Calculated properties

With r2SCAN+D3(BJ), we obtain for a substitutional platinum impurity at the magnesium site (Pt_Mg) (6-fold site) in tetragonal Mg2TiO4 [P4122, #91] (1-in-8 replacement) a calculated widest band gap in the vicinity of the Fermi level of 1.389 eV and a calculated HOMO-LUMO energy gap ΔEHL of 1.389 eV.

With OFR2, we obtain for CuPtCo2O4 [P2/m] a density of electronic states g(E) within roughly 0.4 eV on either side of the Fermi level of 0.325 states/eV per atom.

Calculations on Hf6Zn7 [R-3m] with SevenNet-0 (machine-learned potential) yield a formation energy per atom of -0.2 eV per atom.

Calculations on a (010)-oriented surface of monoclinic HgZn2SSe2 [Cm, #8] (film thickness 4.0 Å) with r2SCAN+D4+SOC (remark: doubtful: it includes the strain energy of another functional's geometry) yield a surface formation energy of 0.4 J m⁻².

With PBEsol+DMFT, we obtain for tetragonal IrNi3 [P4/mmm, #123] a largest lasting magnetic moment of any d shell in the paramagnetic regime of 0.350 μB, a maximum instantaneous local moment of a d shell of 1.056 μB and a quasi-particle mass in units of the bare band mass of 1.812.

Calculations on a neutral Ru vacancy (site 2 of 2) in Ti8Ru3Pd [P4/mmm] (48-atom cell) with r2SCAN+SOC yield a density of electronic states g(E) within roughly 0.4 eV on either side of the Fermi level of 0.865 states/eV per atom.

Calculations on a substitutional sulfur impurity at the selenium site (S_Se) (next to 3 Mg and 3 Pb) in monoclinic MgPbSe2 [C2/m, #12] (1-in-16 replacement) with AM05 (remark: doubtful: it includes the strain energy of another functional's geometry) yield an energy of substitution of 0.0 eV.

Calculations on tetragonal Sc8Ta [I4/mmm, #139] with DFT-PBEsol yield a wavenumber of the lowest-lying optical phonon at the Brillouin zone centre (negative if imaginary) of 106.8 cm-1.

With DFT-HSE06, we obtain for a (100)-oriented surface of tetragonal BaPt4Si4 [I4/m, #87] (film thickness 8.4 Å) a work function Φ of 4.1 eV.

Calculations on a neutral Ca-on-Ba antisite in BaCa2Au2 [Cmc21] (30-atom cell, from the pure elements) with DFT-PBEsol yield a formation enthalpy of 0.2 eV.

Calculations on a (010)-oriented surface of monoclinic Mg3HfTi2N6 [C2/m, #12] (film thickness 4.6 Å) with PET-OMAD-S+D3(BJ) (machine-learned potential) yield a surface formation energy of 3.5 J m⁻².

Calculations on a neutral iridium-site vacancy (V_Ir) (11-fold site) in rhombohedral Zr2Ir3In2 [R-3m, #166] (pure-element reservoirs, 28-atom supercell) with DFT-PBEsol yield a formation enthalpy of 2.0 eV.

Calculations on a (110)-oriented surface of tetragonal AgBO2 [I-42d, #122] (film thickness 11.5 Å) with revTPSS yield an E_vac − E_CBM of 4.2 eV.

With DFT (LDA), we obtain for a (010) film of MgHgS2 (about 9 Å thick (on the ordered crystal's own axes), with Pb for the outermost Hg) an ionization potential (IP) of 6.4 eV.

Calculations on tetragonal Y2AgAl8 [P4/mmm, #123] with mBEEF yield a density of electronic states g(E) within roughly 0.4 eV on either side of the Fermi level of 0.324 states/eV per atom.

Calculations on tetragonal MgTiZn [P4/nmm, #129] with DFT-HSE06 yield a calculated bandgap of 0.0 eV.

Calculations on a (110)-oriented surface of orthorhombic ordered Mg0.5Cd0.5Te [Pmn21, #31] (film thickness 11.9 Å) with DFT-HSE06 yield a calculated bandgap of 2.6 eV.

Calculations on monoclinic ordered Cd0.25Zn0.75Se0.625S0.125Te0.25 [Cm, #8] with PET-OMat-S (machine-learned potential) yield a bulk modulus B0 of 49 GPa.

With DFT-PBEsol, we obtain for the (010) surface of Ga3Al2P4Sb [Imm2] (4.0 Å film) an ionization potential (IP) of 4.7 eV.

With DFT-HSE06, we obtain for a substitutional tin impurity at the silicon site (Sn_Si) (4-fold site) in orthorhombic Ce2Si7 [Cmmm, #65] (1-in-28 replacement) (remark: doubtful: it includes the strain energy of another functional's geometry) an energy of substitution of 0.9 eV.

With DFT-r2SCAN, we obtain for a neutral tantalum-site vacancy (V_Ta) in tetragonal CaTaPd6 [P4/mmm, #123] (pure-element reservoirs, 32-atom supercell) (remark: doubtful) a formation enthalpy of 3.6 eV.

Calculations on Se substituting for P in GaBP2 [P-4m2] (1 in 16) with DFT-r2SCAN yield an energy of substitution of 1.3 eV.

Calculations on the (110) surface of Hf5Mn4Ga [P4/mmm] (6.7 Å film) with HISS yield a density of electronic states g(E) within roughly 0.2 eV on either side of the Fermi level of 0.491 states/eV per atom, a spin polarization ratio near the Fermi energy of -9.59 % and a maximum site-projected spin moment of 4.122 μB.

Calculations on a neutral Zr vacancy in LaZrTe3 [C2/m] (30-atom cell, from the pure elements) with DFT-r2SCAN yield a formation enthalpy of 1.9 eV.